Calculated properties

1. Ag<sub>8</sub>Sn<sub>3</sub> (No. 12): DFT-HSE06 (remark: doubtful: it includes the strain energy of another functional's geometry) formation energy 0.01 eV/atom
2. pyrite-type magnesium peroxide: DFT-r2SCAN atomic volume 9.4 Å3/atom
3. (110) Pt<sub>4</sub>NiAu surface (No. 123), d<sub>slab</sub> = 7.8 Å: DFT-PBEsol surface energy γ 2.11 J m⁻²
4. SrAgTaS<sub>4</sub> (No. 11): HISS+SOC calculated E<sub>g</sub>^dir 3.602 eV
5. CaMg6La (P-6m2): DFT-r2SCAN unit-cell parameter a 6.935 Å, lattice constant c 5.257 Å
6. CuMn2Ge2 (P2/c), As substituting for Ge (6-fold site), 1 in 12: DFT-r2SCAN (remark: doubtful) substitution energy E<sub>sub</sub> -0.17 eV
7. Ti<sub>3</sub>IrRh<sub>2</sub> (No. 123), Mg<sub>Ti</sub> (next to 4 Ir, 4 Rh and 4 Ti), substitution level 1/12: DFT-HSE06 (remark: doubtful: it includes the strain energy of another functional's geometry) substitution energy E<sub>sub</sub> -0.01 eV
8. ScHfZr<sub>2</sub>N<sub>4</sub> (No. 10), neutral Hf<sub>Sc</sub>, vs. pure elements, 32 atoms/cell: DFT-HSE06 (remark: doubtful: it includes the strain energy of another functional's geometry) defect formation energy 0.76 eV
9. (10-10) Mg<sub>2</sub>YPd<sub>4</sub>Al surface (No. 166), d<sub>slab</sub> = 3.9 Å: DFT-HSE06 calculated bandgap 0.00 eV
10. AgSbS2 (P2/c), (001) surface, 5.4 Å film: HSEsol EA 4.18 eV
11. K4Cu2AsSb (Amm2), neutral K vacancy (site 2 of 2), 32-atom cell, from the pure elements: DFT-HSE06 (remark: doubtful: it includes the strain energy of another functional's geometry) defect formation energy 1.71 eV
12. Pd<sub>5</sub>Zn (No. 12): HISS calculated bandgap 0.00 eV